When F6GaMgNO [No. 46] is calculated with GW (G0W0 from HSE06), the theoretical band-gap energy is 8.46 eV.